First-principles data

compound & space group & theory & mean radius of the first coordination shell around the sulfur site [Å] \\
\hline
ZrS2 & P21/c & GGA-PBEsol & 2.596 \\
Ba2LaNbS6 & C2/m & GGA-PBE & 2.463 \\
ordered Ga₀.₅Al₁.₅S₃ & Cm & r²SCAN & 2.364 \\
Al₆S₇ & P2₁/m & GGA-PBEsol & 2.418 \\
Sn₇ZnS₈ & Cm & rev-vdW-DF2 & 2.751 \\
FeCo₂S₄ & C2/m & GGA-PBE & 2.293 \\
Al₂S₃ & C2/m & GGA-PBE & 2.376 \\
ordered Hf₀.₅Zr₀.₅NbS₄ & P2/m & GGA-PBE & 2.824 \\
ordered Sn₀.₅Ge₀.₅Sb₂S₄ & Cm & GGA-PBEsol & 2.710 \\
InGaS3 & Cm & LDA & 2.465 \\
ordered Hf₀.₂₅Zr₀.₂₅Ti₀.₅S₂ & Pm & GGA-PBEsol & 2.530 \\
InLiS & C2/m & GGA-PBEsol & 2.361 \\